Calculated properties

Calculations on Ge6 S5 Se7 in P1 with MACE-MPA-0 (machine-learned potential) (remark: doubtful: it relaxed to a cell whose proportions differ from the given one's by over 8%) yield a formation energy from the elements of -0.3 eV per atom.
Calculations on Mn replacing Ni (MnNi) (site 2 of 2) in Ni1 Th1 in Pnma (on 1 of 16 sublattice sites) with r2SCAN yield a near-Fermi-level density of states (DOS, window half-width ≈ 0.4 eV) of 0.836 states/eV per atom.
Calculations on C1 Mo2 N2 Nb1(11-20) in P3m1 (4.4 Å thick film) with PBE yield a mean NN distance of 2.072 Å, an extent of the slab's atomic coordinates along the surface normal of 2.829 Å and a shortest nearest-neighbor distance of 2.026 Å.
Calculations on ordered Sc0.5Al0.5N(11-20) in P3m1 (10.0 Å thick film) with PBE yield an E_vac − E_CBM of 2.1 eV.
With PBEsol, we obtain for a neutral Cd-on-Zn antisite defect (CdZn) in Cd2 Mg1 S4 Zn1 in P3m1 (in-plane strain: +0.5% biaxial, plane: (0001), cell size: 32 atoms, μi = μi(pure element)) an energy of formation of 0.2 eV.
Calculations on an isolated sheet of 2H-tin disulfide (1 layer thick) with vdW-DF-cx yield a valence band maximum below the vacuum level of 6.8 eV. When SnS2 (P-3m1) is measured, the ionisation energy is 6.44 eV (single crystal, 300 K, slight surface contamination, possible band bending, XPS).
With PBEsol, we obtain for Al6 As12 B4 Ga1 In1 in P1 (remark: doubtful: it includes the strain energy of another functional's geometry) a formation energy from the elements of -0.1 eV per atom.
Calculations on Al10 Ru1 Ti5 in P4mm with r2SCAN yield an a-axis lattice constant of 3.894 Å and a unit-cell edge length c of 16.30 Å.
With GW (G₀W₀@PBE), we obtain for Al3 As1 Ga1 P1 Sb2 in Pm a theoretical band gap of 0.9 eV.
With PBEsol, we obtain for Cs1 K1 Se1(110) in F-43m (8.5 Å thick film) an E_surf of 0.2 J m-2.
With r2SCAN, we obtain for a neutral Pb vacancy (VPb) (site 4 of 5) in Hf1 O15 Pb5 Ti4 in Cm (periodic cell with 25 atoms) (remark: doubtful: the moment doesn't fit the electron count, so bands are partly filled on this k-mesh) a theoretical widest band gap in the vicinity of the Fermi level of 2.395 eV and a theoretical energy gap between occupied and unoccupied states of 0.000 eV.
With rev-vdW-DF2, we obtain for a sheet of SnPtSe4 in C2/m (1 layer) a valence band maximum below the vacuum level of 5.6 eV.
Calculations on the (001) surface of rock-salt TiN in Fm-3m (10.5 Å film) with r2SCAN yield a vacuum work function of 2.7 eV. In the lab, TiN (Fm-3m) shows a work function of 3.74 eV.
With PBE0@PBE, we obtain for CsCl-type rubidium bromide a theoretical smallest direct gap of 6.288 eV. In experiments on RbBr (Fm-3m), the band gap is 7.7 eV (single crystal).
Calculations on Al5 Ga1 N6 in P3m1 with PBEsol yield a theoretical widest band gap in the vicinity of the Fermi level of 3.392 eV and a theoretical energy gap between occupied and unoccupied states of 3.392 eV.
Calculations on a neutral Ti-on-Zr antisite (site 1 of 3) in HfZr3Ti2N6 in Cm (36-atom cell, from the pure elements) with r2SCAN (remark: doubtful: it includes the strain energy of another functional's geometry) yield an energy of formation of -0.1 eV.